First-principles data

formula  symmetry  functional  density of states N(E) averaged over approximately EF ± 0.4 eV [states/eV per atom]
cubic Li3Pb  Fm-3m  LDA (VWN)  0.334